DFT results

## WTiMo2Te8 in Pm, 2D slab, 1 ML
PBE+D3(BJ) results
remark: doubtful
vacuum work function: 4.85 eV

## Fe2CoPd in P4/mmm, (110) face, film thickness 3.9 Å
DFT-PBE results
vacuum work function: 4.62 eV

## MgZr3 in Pm-3m, (111) face, film thickness 10.2 Å
DFT-PBEsol results
vacuum work function: 4.08 eV

## ordered NiSe0.5S0.5 in P-6m2, (11-20) face, film thickness 5.4 Å
RPBE results
vacuum work function: 4.65 eV

## SiAl2 in P-3m1, (10-10) face, film thickness 7.4 Å
PBE+D3 results
vacuum work function: 4.28 eV

## Heusler Co2FeGe in Fm-3m, (110) face, film thickness 4.0 Å
DFT-PBEsol results
vacuum work function: 4.73 eV

## AuGa in Pnma, (001) face, film thickness 6.3 Å
PBEsol+D3 results
vacuum work function: 4.17 eV

## InBi, (100)-oriented slab, ~7 Å thick
DFT-PBEsol results
vacuum work function: 4.05 eV

## C49-TiSi2, (001) face, film thickness 8.9 Å
DFT-PBEsol results
vacuum work function: 4.55 eV
experiment: TiSi2 (Fddd): work function = 3.95 eV

## rock-salt YS in Fm-3m, (001) surface, 21.8 Å film
DFT-PBEsol results
vacuum work function: 2.47 eV

## ordered Ta0.25Nb0.75Ru, (010)-oriented slab, approximately 12 Å thick, indexed in the ordered unit cell, with Ti on the outermost Nb sites
rev-vdW-DF2 results
vacuum work function: 3.88 eV

## Sn3H, 2D slab, fluorine replacing the outermost hydrogen
MS2 results
vacuum work function: 6.98 eV

## AuCuIn in Cmcm, (001) face, film thickness 11.3 Å
DFT-PBE results
vacuum work function: 4.53 eV

## Cu3Al in Pmmn, (100) surface, 6.4 Å film
DFT (LDA) results
vacuum work function: 4.88 eV

## L12 Ag3Au, (111) face, film thickness 9.6 Å
PW91 results
vacuum work function: 4.62 eV

## MnFe in Pm-3m, (110) face, film thickness 5.9 Å
DFT-PBEsol results
vacuum work function: 5.01 eV

## ordered WSe0.25Te1.75 in Pm, 2D slab, 1 ML
DFT (LDA) results
vacuum work function: 4.57 eV

## hcp Pb in P63/mmc, (0001) face, film thickness 14.6 Å
DFT-PBEsol results
vacuum work function: 3.84 eV
experiment: Pb (Fm-3m): work function = 4 eV (photoelectric)

## VCoCu in Imm2, (010) face, film thickness 10.5 Å
DFT-PBE results
vacuum work function: 4.10 eV

## RuAl2 in I4/mmm, (100) surface, 9.5 Å film
DFT-HSE06 results
vacuum work function: 4.14 eV

## Ni3Sn2Sb2 in C2/m, (001) face, film thickness 15.4 Å
DFT-PBEsol results
vacuum work function: 4.47 eV

## MnFe2Ni3 in P2/m, (001) face, film thickness 6.1 Å
DFT-PBEsol results
vacuum work function: 5.00 eV

## ScBC in P63/mmc, (11-20) surface, 4.4 Å film
DFT-r2SCAN results
vacuum work function: 3.31 eV

## Ag2In3, (0001)-oriented slab, approx. thickness 12 Å, Al instead of the outermost In
DFT-PBEsol results
vacuum work function: 4.37 eV